cubic AlP, neutral missing Al atom (V_Al), 32-atom cell, P-rich | MACE-MPA-0 (machine-learned potential) | defect formation enthalpy ΔHf 2.17 eV
Mg2ZnO3 (#11), neutral missing O atom (V_O) (next to 5 Mg and 1 Zn), 24-atom cell, from the pure elements | revTPSS (remark: doubtful: it includes the strain energy of another functional's geometry) | defect formation enthalpy ΔHf 6.01 eV
ZrGeO4 (#65), neutral antisite Zr on the Ge sublattice (Zr_Ge), 24-atom cell, from the pure elements | PET-OMat-S+D3(BJ) (machine-learned potential) | defect formation enthalpy ΔHf -5.21 eV
W4SeTe7 (#8), neutral interstitial O (O_i), 24-atom cell, from the pure elements | r2SCAN (remark: doubtful: it includes the strain energy of another functional's geometry) | defect formation enthalpy ΔHf -0.91 eV
half-Heusler TiPtGe (#216), neutral antisite Ge on the Pt sublattice (Ge_Pt), 24-atom cell, from the pure elements | rVV10 | defect formation enthalpy ΔHf 4.70 eV
ZnSnN2 (#160), neutral missing Sn atom (V_Sn), 28-atom cell, from the pure elements | PET-OMat-S (machine-learned potential) | defect formation enthalpy ΔHf 5.38 eV
YLuF6 (#10), neutral missing Y atom (V_Y), 32-atom cell, from the pure elements | PBEsol | defect formation enthalpy ΔHf 19.12 eV
ZnCdGaAl3O8 (R3m), neutral Zn-on-Al antisite, 28-atom cell, from the pure elements | PBE (remark: doubtful: it includes the strain energy of another functional's geometry) | defect formation enthalpy ΔHf 5.77 eV
4H-SiC, neutral antisite C on the Si sublattice (C_Si) (site 2 of 2), under -0.75% of biaxial strain in the (0001) plane, 32-atom cell, C-rich | LDA (remark: doubtful: it includes the strain energy of another functional's geometry) | defect formation enthalpy ΔHf 3.71 eV
hexagonal ReB2 (#194), neutral interstitial O (O_i), 54-atom cell, Re-rich | r2SCAN | defect formation enthalpy ΔHf 3.00 eV
InAlO3 (#155), neutral missing In atom (V_In), 40-atom cell, from the pure elements | SevenNet-0 (machine-learned potential) | defect formation enthalpy ΔHf 6.58 eV
Nb2CAs MAX phase, neutral missing C atom (V_C), 32-atom cell, from the pure elements | r2SCAN | defect formation enthalpy ΔHf 1.99 eV
Cu2GaAlO4 (#12), neutral missing Cu atom (V_Cu), under +2.4% of biaxial strain in the (10-10) plane, 32-atom cell, from the pure elements | AM05 (remark: doubtful: it includes the strain energy of another functional's geometry) | defect formation enthalpy ΔHf 1.14 eV
ZrHf2N4 (Pm), neutral Zr-on-Hf antisite (site 4 of 4), 28-atom cell, from the pure elements | SevenNet-l3i5 (machine-learned potential) | defect formation enthalpy ΔHf 0.45 eV
Ge3C (#186), neutral C interstitial (C_i), 32-atom cell, Ge-rich | r2SCAN (remark: doubtful: it includes the strain energy of another functional's geometry) | defect formation enthalpy ΔHf 0.52 eV
calcite-type InBO3 (#167), neutral missing In atom (V_In), 40-atom cell, from the pure elements | PBEsol | defect formation enthalpy ΔHf 9.61 eV